| formula | space group | theory | B0 [GPa] | experiment |
|---|---|---|---|---|
| K3SH | Pm-3m, #221 | PBEsol | 19 | - |
| Ta2Mo | P-3m1, #164 | HSE06 | 231 | - |
| RbNaAg4Au2S4 | C2/m, #12 | HSE12 | 9 | - |
| Pb2CdS2Se | Cm, #8 | SevenNet-l3i5 (machine-learned potential) | 28 | - |
| In5P2As3 | Cm, #8 | PET-OMAD-S (machine-learned potential) | 57 | - |
| Cd2Hg2S3Te | Pm, #6 | PBEsol | 54 | - |
| Sc2MoN4 | Fddd, #70 | PBEsol | 152 | - |
| zinc-blende ZnS | F-43m | PBEsol | 79 | bulk modulus = 76 GPa (zincblende) |